Computed values

[DFT-HSE06] hexagonal lanthanum(III) oxide (P-3m1), oxygen interstitial complexed with substitutional aluminum on the lanthanum site, charge +1, spin 1/2, about C1 symmetry, nucleus: O with 1 Al at 1.83 Å and 3 La at 2.49 to 2.58 Å, 2.4 Å from the atom with the most spin: principal component of A(¹⁷O) with the smallest absolute value = -4.87 MHz, oxygen-17 hyperfine interaction tensor eigenvalue with the middle absolute value = -5.25 MHz, ¹⁷O HFC principal value Aii (greatest in magnitude) = -60.1 MHz, core-polarisation term of the isotropic ¹⁷O HFCC = 15.6 MHz
[DFT-r2SCAN] tetragonal iridium dioxide (P42/mnm), added W atom, occupying an Ir site after displacing its Ir atom: W Bader charge = 2.70 e, magnetic moment on the W atom = 0 μ_B, relaxation volume = 16.5 Å^3, minimum W-O distance = 1.89 Å, minimum W-Ir distance = 2.40 Å
[r2SCAN+rVV10//rev-vdW-DF2] SiF3N(CH3)2* dissociation to SiF2N(CH3)2* + F* on the CoSi2(110) surface exposing both Co and Si (remark: the same calculation in rev-vdW-DF2 missed its lab check; the saddle is mainly another motion than the bond's breaking): activation barrier relative to the adsorbed reactant = 0.57 eV, TS energy vs. gas-phase reactant = -0.17 eV
[DFT-r2SCAN] monoclinic ordered Ga0.125Al0.875N (Cm), platinum interstitial, chemically ordered alloy (remark: the spin is unsure; a lower state may be missing): unpaired-spin count for q = +4 = 0.0, unpaired-spin count for q = +3 = 1, unpaired-spin count for q = +2 = 0.0, unpaired-spin count for q = +1 = 1, unpaired-spin count for q = 0 = 0.0, unpaired-spin count for q = -1 = 1